Computed values

Calculations on Cd3MgTe5Zn (Cm) ((001) in-plane biaxial strain of +1%) with DFT-PBEsol yield an electron band mass of 0.08 mₑ.
Calculations on In3ScN4 (Pm) with DFT-HSE06 yield a calculated band gap of 1.55 eV.
Calculations on Be4Se3S (P-43m) (-3% biaxial strain in the (111) plane, other dimensions held) with PET-OMat-S (machine-learned potential) yield a lowest optical phonon frequency at Γ (imaginary shown as negative) of 138.7 1/cm.
Calculations on ThZn2 (P6/mmm) with PET-MAD-S 1.6 (machine-learned potential) yield an E_form of -0.37 eV per atom.
Calculations on Bi2TeSe (P3m1) (+0.75% biaxial strain in the (0001) plane) with MACE-MPA-0+D3(BJ) (machine-learned potential) yield a cell volume per atom of 31.8 A^3/atom.
With DFT (LDA), we obtain for TiFe3Ge8 (C222) a net magnetization of 0.18 Bohr magnetons per atom.
Calculations on Zn2CdGa2GeO8 (Cm) (-1.5% uniaxial strain along [010]) with PET-MAD-S 1.6 (machine-learned potential) yield a cell volume per atom of 11.1 A^3/atom.
With DFT-PBEsol, we obtain for LaZn (Pm-3m) a density of 6.731 g/cc, a mean nearest-neighbour distance of 3.199 angstrom, a unit-cell edge length a of 3.694 angstrom and a mean bond length between the La site and its 8 nearest neighbours of 3.199 angstrom. Experiment gives it a = 3.75 Å (B2 (CsCl type)).
With DFT-PBEsol, we obtain for O6SrTiY2 (R32) (under 8 GPa) a relative volume change of -6.932 %.
With MACE-MPA-0 (machine-learned potential), we obtain for Hg6SSe4Te (P3m1) (at the lattice parameters of Cd6SSe4Te) a Voigt–Reuss–Hill shear modulus of 11.73 GPa, an isotropic Young's modulus in the Voigt–Reuss–Hill (VRH) scheme of 32.27 GPa, an elastic modulus C11 of 59.65 GPa, an elastic modulus C12 of 38.66 GPa, an elastic modulus C13 of 30.93 GPa and an elastic modulus C33 of 69.34 GPa.
Calculations on O6Sn2TiZr (P4/mmm) with SevenNet-l3i5 (machine-learned potential) yield a cell volume per atom of 13.5 A^3/atom.
Calculations on Zn3WN4 (Pmn21) (-3.6% biaxial strain in the (100) plane) with DFT-PBEsol yield a harmonic mean of the directional hole effective masses of 1.344 mₑ, an elastic strain energy of 25.00 meV/atom and a direction-averaged in-plane stress σip (positive for tension) of -8.952 GPa.
Calculations on ZnP4 (P41212) (+2.4% uniaxial strain along [100]) with LAK yield a calculated Eg (direct) of 1.245 eV.
Calculations on GeTiO3 (P4mm) with TPSS yield a cell volume per atom of 12.5 A^3/atom.
With revPBE, we obtain for FeIr3 (Pm-3m) (remark: not the ground state) a net magnetization of 0.82 Bohr magnetons per atom.
Calculations on zinc-blende AlAs (F-43m) (+0.75% uniaxial strain along [111]) with DFT-PBE yield a calculated Eg (direct) of 1.692 eV. Experimentally, unstrained AlAs (F-43m) has a smallest direct gap of 3.13 eV.